First-principles data

Q: What does vdW-DF3-opt2 give for Hg5Cd3S4Se4 (P3m1)?
A: The computed band gap Eg is 0.00 eV.

Q: What does DFT-r2SCAN give for TiSn2O6 (P-31m)?
A: The volume is 11.3 Å³/atom.

Q: What does DFT-HSE06 give for RbK4CuAs2 (R-3m) (remark: doubtful)?
A: The mh* (harmonic average over directions) is 1.027 mₑ.

Task: estimate the DFT-r2SCAN result for Ni2Pd2TiHf2P4 (Pm) (under 8 GPa pressure).
Answer: unit cell dimension a 6.161 Å, unit-cell parameter b 3.649 Å, unit-cell edge length c 7.037 Å, crystal density 9.016 g/cm3, mean nearest-neighbour (NN) spacing 2.340 Å and mean first-shell distance ⟨R⟩ for the P site 2.468 Å

Task: estimate the DFT-PBEsol result for AlInScN3 (P3m1) (uniaxial strain ε = -2.4% along [0001]).
Answer: electron band mass 0.26 mₑ

Q: What does DFT-HSE06 give for Ti4CN (Cmmm)?
A: The density of states N(E) averaged over approximately EF ± 0.2 eV is 0.347 states/eV per atom.

Task: estimate the DFT-HSE06 result for Li3AgI4 (Fmm2).
Answer: computed band gap Eg 4.37 eV

Q: What does vdW-DF give for InBrF (C2/m)?
A: The volume is 27.9 Å³/atom.